crystal  space group  method  result
CoFeScP2  I-4m2  r²SCAN  P 3p orbital occupancy per atom 3.7; occupied P 3p band center relative to the Fermi level -5.73 eV
InPO4  C222_1  r²SCAN  m_h* (∥ b) 3.4 m₀; hole effective mass along the a axis 5.4 m₀; hole effective mass along c 36 m₀
Cd2Ag2RbCl7  I4/mmm  r2SCAN+rVV10 shifted to the HSE06 gap  refractive index in the long-wavelength limit 1.86; ε_inf 3.45; n(589 nm) 1.89; birefringence Δn at long wavelengths 0.022; birefringence at 589 nm 0.027; direct optical absorption onset E_onset at 1 μm⁻¹ 4.37 eV
Sc4YSe5  Immm  r²SCAN  maximum ρλ over the transport axes 11.9 ×10⁻¹⁶ Ω m²